Simulation summary

At the r2SCAN level, VPd3Pt2 (space group Cmmm) shows a states at the Fermi level of 1.01 per eV per atom.